First-principles data

At the DFT-r2SCAN level, BaPr2In2O7 [P42/mnm] shows a n(Ba 5p) per atom summed over filled states of 5.9, a centroid of the occupied Ba 5p PDOS (E<sub>VBM</sub> = 0) of -10.99 eV, a n(Pr 5d) per atom summed over filled states of 1.2, a centroid of the occupied Pr 5d PDOS (E<sub>VBM</sub> = 0) of -2.17 eV, a n(In 5s) per atom summed over filled states of 0.5 and a centroid of the occupied In 5s PDOS (E<sub>VBM</sub> = 0) of -4.94 eV.
At the r²SCAN+rVV10 level, LaSiBi [Cmcm] shows a n(Bi 6p) per atom summed over filled states of 3.3 and a barycentre of the filled part of the Bi 6p band referenced to the Fermi energy of -2.14 eV.
At the r²SCAN+U level, CrSnO4 [C2/m] shows a n(Cr 3d) per atom summed over filled states of 3.9, a centroid of the occupied Cr 3d PDOS (E<sub>VBM</sub> = 0) of -3.14 eV, a n(Sn 5s) per atom summed over filled states of 0.6, a centroid of the occupied Sn 5s PDOS (E<sub>VBM</sub> = 0) of -7.15 eV, a n(Sn 5p) per atom summed over filled states of 0.8 and a centroid of the occupied Sn 5p PDOS (E<sub>VBM</sub> = 0) of -4.64 eV.
According to r²SCAN+rVV10, KHI [#160] has a n(K 3p) per atom summed over filled states of 6.0, a centroid of the occupied K 3p PDOS (E<sub>VBM</sub> = 0) of -12.41 eV, a n(H 1s) per atom summed over filled states of 1.0, a centroid of the occupied H 1s PDOS (E<sub>VBM</sub> = 0) of -5.77 eV, a n(I 5p) per atom summed over filled states of 5.7 and a centroid of the occupied I 5p PDOS (E<sub>VBM</sub> = 0) of -0.58 eV.
At the DFT-r2SCAN level, Zr<sub>2</sub>Mg<sub>3</sub> [#166] shows a n(Zr 4d) per atom summed over filled states of 3.2 and a barycentre of the filled part of the Zr 4d band referenced to the Fermi energy of -1.50 eV.
According to DFT-r2SCAN, BaCaPt8B2 [P6/mmm] has a n(Ba 5p) per atom summed over filled states of 6.0, a barycentre of the filled part of the Ba 5p band referenced to the Fermi energy of -12.53 eV, a n(Pt 5d) per atom summed over filled states of 9.0, a barycentre of the filled part of the Pt 5d band referenced to the Fermi energy of -3.23 eV, a n(B 2p) per atom summed over filled states of 2.6 and a barycentre of the filled part of the B 2p band referenced to the Fermi energy of -5.31 eV.
At the r²SCAN+U level, PdCu<sub>2</sub>F<sub>6</sub> [#15] shows a n(Cu 3d) per atom summed over filled states of 9.1, a centroid of the occupied Cu 3d PDOS (E<sub>VBM</sub> = 0) of -4.54 eV, a n(Pd 4d) per atom summed over filled states of 8.4, a centroid of the occupied Pd 4d PDOS (E<sub>VBM</sub> = 0) of -1.45 eV, a n(F 2p) per atom summed over filled states of 5.7 and a centroid of the occupied F 2p PDOS (E<sub>VBM</sub> = 0) of -4.77 eV.
At the DFT-r2SCAN level, Pb<sub>2</sub>PdEu [#63] shows a n(Pb 6s) per atom summed over filled states of 1.5, a barycentre of the filled part of the Pb 6s band referenced to the Fermi energy of -8.68 eV, a n(Pb 6p) per atom summed over filled states of 2.5 and a barycentre of the filled part of the Pb 6p band referenced to the Fermi energy of -2.56 eV.
At the DFT-r2SCAN level, PrRh3C [Pm-3m] shows a n(Pr 5d) per atom summed over filled states of 2.1, a barycentre of the filled part of the Pr 5d band referenced to the Fermi energy of -3.32 eV, a n(Rh 4d) per atom summed over filled states of 8.1, a barycentre of the filled part of the Rh 4d band referenced to the Fermi energy of -2.85 eV, a n(C 2p) per atom summed over filled states of 3.1 and a barycentre of the filled part of the C 2p band referenced to the Fermi energy of -5.71 eV.
According to r²SCAN+rVV10, Na<sub>2</sub>K<sub>3</sub>RbCl<sub>6</sub> [#12] has a n(Rb 4p) per atom summed over filled states of 6.0, a centroid of the occupied Rb 4p PDOS (E<sub>VBM</sub> = 0) of -8.02 eV, a n(K 3p) per atom summed over filled states of 6.0, a centroid of the occupied K 3p PDOS (E<sub>VBM</sub> = 0) of -10.94 eV, a n(Cl 3p) per atom summed over filled states of 5.8 and a centroid of the occupied Cl 3p PDOS (E<sub>VBM</sub> = 0) of -0.53 eV.
At the r²SCAN+U level, VNbAcO<sub>6</sub> [#5] shows a n(Ac 6d) per atom summed over filled states of 0.9, a centroid of the occupied Ac 6d PDOS (E<sub>VBM</sub> = 0) of -4.15 eV, a n(Ac 5f) per atom summed over filled states of 0.4, a centroid of the occupied Ac 5f PDOS (E<sub>VBM</sub> = 0) of -3.41 eV, a n(Nb 4d) per atom summed over filled states of 2.5 and a centroid of the occupied Nb 4d PDOS (E<sub>VBM</sub> = 0) of -4.99 eV.
According to DFT-r2SCAN, W<sub>3</sub>TiCs<sub>2</sub>O<sub>12</sub> [#166] has a n(Cs 5p) per atom summed over filled states of 6.0, a centroid of the occupied Cs 5p PDOS (E<sub>VBM</sub> = 0) of -6.15 eV, a n(Ti 3d) per atom summed over filled states of 1.9, a centroid of the occupied Ti 3d PDOS (E<sub>VBM</sub> = 0) of -2.74 eV, a n(W 5d) per atom summed over filled states of 3.0 and a centroid of the occupied W 5d PDOS (E<sub>VBM</sub> = 0) of -4.12 eV.
At the DFT-r2SCAN level, Cs3Rb2KF6 [C2/m] shows a n(F 2p) per atom summed over filled states of 5.8 and a centroid of the occupied F 2p PDOS (E<sub>VBM</sub> = 0) of -0.39 eV.
At the DFT-r2SCAN level, Y<sub>6</sub>As<sub>5</sub>Se [#12] shows a n(Y 4d) per atom summed over filled states of 1.9, a n(As 4s) per atom summed over filled states of 1.5, a barycentre of the filled part of the As 4s band referenced to the Fermi energy of -11.03 eV, a n(As 4p) per atom summed over filled states of 4.0, a barycentre of the filled part of the As 4p band referenced to the Fermi energy of -2.94 eV and a n(Se 4p) per atom summed over filled states of 4.7.
At the r²SCAN+rVV10 level, HgSO<sub>4</sub>·3H<sub>2</sub>O [#9] shows a n(Hg 5d) per atom summed over filled states of 9.9, a centroid of the occupied Hg 5d PDOS (E<sub>VBM</sub> = 0) of -4.39 eV, a n(H 1s) per atom summed over filled states of 0.4, a centroid of the occupied H 1s PDOS (E<sub>VBM</sub> = 0) of -7.17 eV, a n(S 3p) per atom summed over filled states of 1.2 and a centroid of the occupied S 3p PDOS (E<sub>VBM</sub> = 0) of -6.01 eV.
According to DFT-r2SCAN, Pd<sub>3</sub>Sc<sub>2</sub>Ge<sub>2</sub> [#12] has a n(Sc 3d) per atom summed over filled states of 1.7, a barycentre of the filled part of the Sc 3d band referenced to the Fermi energy of -2.41 eV, a n(Pd 4d) per atom summed over filled states of 9.3, a barycentre of the filled part of the Pd 4d band referenced to the Fermi energy of -3.48 eV, a n(Ge 4s) per atom summed over filled states of 1.4 and a barycentre of the filled part of the Ge 4s band referenced to the Fermi energy of -9.32 eV.
At the DFT-r2SCAN level, Zr<sub>3</sub>BN [#63] shows a n(Zr 4d) per atom summed over filled states of 2.8, a barycentre of the filled part of the Zr 4d band referenced to the Fermi energy of -2.17 eV, a n(B 2p) per atom summed over filled states of 2.6, a barycentre of the filled part of the B 2p band referenced to the Fermi energy of -2.01 eV, a n(N 2p) per atom summed over filled states of 4.1 and a barycentre of the filled part of the N 2p band referenced to the Fermi energy of -4.67 eV.
At the r²SCAN+U+rVV10 level, Pd<sub>2</sub>CuF<sub>6</sub> [#15] shows a n(Cu 3d) per atom summed over filled states of 9.2, a centroid of the occupied Cu 3d PDOS (E<sub>VBM</sub> = 0) of -4.74 eV, a n(Pd 4d) per atom summed over filled states of 8.4, a centroid of the occupied Pd 4d PDOS (E<sub>VBM</sub> = 0) of -1.51 eV, a n(F 2p) per atom summed over filled states of 5.6 and a centroid of the occupied F 2p PDOS (E<sub>VBM</sub> = 0) of -4.79 eV.
According to DFT-r2SCAN, GaNi<sub>3</sub>La<sub>3</sub> [#63] has a n(Ga 4s) per atom summed over filled states of 1.2, a barycentre of the filled part of the Ga 4s band referenced to the Fermi energy of -6.70 eV, a n(Ga 4p) per atom summed over filled states of 2.3 and a barycentre of the filled part of the Ga 4p band referenced to the Fermi energy of -2.30 eV.
According to DFT-r2SCAN, Ga<sub>2</sub>Ru<sub>3</sub>Zr [#123] has a n(Ga 4p) per atom summed over filled states of 2.1 and a barycentre of the filled part of the Ga 4p band referenced to the Fermi energy of -3.68 eV.
At the DFT-r2SCAN level, Ti<sub>2</sub>CdBa<sub>3</sub>O<sub>8</sub> [#164] shows a n(O 2p) per atom summed over filled states of 5.1 and a centroid of the occupied O 2p PDOS (E<sub>VBM</sub> = 0) of -1.21 eV.
At the DFT-r2SCAN level, La2Pd4BiAs3 [P-4m2] shows a n(La 5d) per atom summed over filled states of 2.0, a barycentre of the filled part of the La 5d band referenced to the Fermi energy of -2.58 eV, a n(La 4f) per atom summed over filled states of 0.2, a barycentre of the filled part of the La 4f band referenced to the Fermi energy of -1.93 eV, a n(Pd 4d) per atom summed over filled states of 9.3 and a barycentre of the filled part of the Pd 4d band referenced to the Fermi energy of -3.34 eV.
At the DFT-r2SCAN level, PbAuAsO4 [P2/c] shows a n(As 4s) per atom summed over filled states of 0.5, a centroid of the occupied As 4s PDOS (E<sub>VBM</sub> = 0) of -10.73 eV, a n(As 4p) per atom summed over filled states of 1.2, a centroid of the occupied As 4p PDOS (E<sub>VBM</sub> = 0) of -6.92 eV, a n(O 2p) per atom summed over filled states of 4.9 and a centroid of the occupied O 2p PDOS (E<sub>VBM</sub> = 0) of -4.82 eV.
At the DFT-r2SCAN level, Ni<sub>5</sub>YB<sub>2</sub> [#71] shows a n(Y 4d) per atom summed over filled states of 2.2, a barycentre of the filled part of the Y 4d band referenced to the Fermi energy of -3.08 eV, a n(Ni 3d) per atom summed over filled states of 8.8, a barycentre of the filled part of the Ni 3d band referenced to the Fermi energy of -2.24 eV, a n(B 2p) per atom summed over filled states of 2.7 and a barycentre of the filled part of the B 2p band referenced to the Fermi energy of -4.17 eV.